Calculated properties

1. Pb3 S2 Te3 Zn2 in Cm: PBEsol (remark: without LO-TO splitting) highest phonon wavenumber at q = 0 (without LO–TO splitting) 321 cm⁻¹